With DFT (LDA), we obtain for Li3HS (P4/mbm) a depth of absorption at 30.4 nm by TDDFT of 597.4 nm, a depth of absorption at 58.4 nm by TDDFT of 27.0 nm, a reflectance at 30.4 nm by TDDFT of 0.08 %, a reflectance at 58.4 nm by TDDFT of 5.1 % and a depth of absorption at 30.4 nm over that at 58.4 nm of 22.1. With r2SCAN, of the electrons alone, we obtain for Pb2SnIF5 (Cm) a refractive index of 2.058 and a birefringence of 0.172. Calculations on KTaB2O6 (R-3, No. 148) with HSE06, on the structure from r2SCAN, of the electrons alone, at long wavelengths yield a birefringence in HSE06 of 0.237 and a refractive index in HSE06 of 1.739. Calculations on Pd2IrLi3 (P-3m1, No. 164) with DFT-PBEsol yield a resistivity at 300 K of a square wire 8 nm wide of 8.3 μΩ cm. With DFT-r2SCAN, we obtain for tetradymite-type Sb2Te2S an electronic permittivity of 21.18, a lowest optical vibration at Γ of 39 cm⁻¹, a highest vibration at Γ, with the longitudinal shift of 226 cm⁻¹ and a mean frequency of the polar vibrations of 73 cm⁻¹. Calculations on breithauptite (NiSb) (P63/mmc) with DFT-r2SCAN yield a resistivity at 300 K of a square wire 8 nm wide in r2SCAN of 21.8 μΩ cm. With LDA, for one domain at 0 K, we obtain for HgLi2Cl4 (I-42m, No. 121) a size of the longitudinal piezoelectric coefficient d along c of 0.0 pC/N. With DFT-PBEsol, we obtain for PdNaH2 (P4/mmm, No. 123) a logarithmic mean energy of the phonons that couple of 53.7 meV and a product of λ and the phonons' mean square energy of 2617 meV².